crystal & symmetry & method & result \\
\hline
CaYCuSi3 & Fmmm & DFT (r2SCAN) & nearest neighbours (Cu–Si) 2.25 Å; nearest neighbours (Y–Si) 3.09 Å; nearest neighbours (Ca–Si) 3.13 Å \\
IrLa₂Ge₃ & Pmm2, #25 & DFT (r2SCAN) & nearest neighbours (Ir–Ge) 2.44 Å; nearest neighbours (Ge–Ge) 2.51 Å; nearest neighbours (La–Ir) 3.12 Å; nearest neighbours (La–Ge) 3.20 Å \\